Computed values

With r²SCAN+rVV10, we obtain for Zn0.67Mg0.33O:Be (4.17 cat%), layered hexagonal structure with the layers fixed flat (stress-free, Zn30Mg16Be2O48 SQS supercell, one configuration) a mean Bader charge of Zn of 1.30 e, a mean Bader charge of Mg of 1.74 e, a mean Bader charge of Be of 1.77 e and a mean Bader charge of O of -1.47 e.